Computed values

ZnCdV2O7 in C2, monoclinic, C2 order with 33% unlike pairs
functional: DFT-PBE
remark: doubtful
configurational energy relative to the ordered C2 structure containing 100% unlike pairs: 8.759 meV/atom

SeS in P1, triclinic, P1 order with 33% unlike pairs
functional: PBE0
remark: doubtful: it includes the strain energy of another functional's geometry
configurational energy relative to the ordered C2 structure containing 100% unlike pairs: -30.38 meV/atom

LuScSi2O7 in C2/m, C2 order with 67% unlike pairs
functional: DFT-PBEsol
remark: doubtful: a label or description may not fit the structure that was computed
configurational energy relative to the ordered C2 structure containing 100% unlike pairs: 0.299 meV/atom

ZrGe2SiO8 in C2, monoclinic, C2 order with 50% unlike pairs
functional: DFT-HSE06
remark: doubtful: it includes the strain energy of another functional's geometry
configurational energy relative to the ordered C2 structure containing 100% unlike pairs: -4.863 meV/atom

YScSi2O7 in C2/c, monoclinic, C2 order with 33% unlike pairs
functional: DFT-r2SCAN
remark: doubtful: it includes the strain energy of another functional's geometry
configurational energy relative to the ordered C2 structure containing 100% unlike pairs: 19.93 meV/atom